First-principles data

## amorphous SiO₂ with 4.1×10¹⁴ OH/cm², HfCl4 adsorbed on a full inhibitor layer of CF3COOH (bound by CF3COOH + OH* → C2O2F3* + H2O; 3.4 per nm²), 1.45 nm² cell, gas at 10 Pa
transition-state theory on rev-vdW-DF2//r2SCAN+rVV10 results
remark: not checked against measurements; one patch of a glass that a learned potential made; the slab has a lower form; with estimated vibrations
lg θ_eq for molecular adsorption at 250 °C, with no reactions considered: -9.0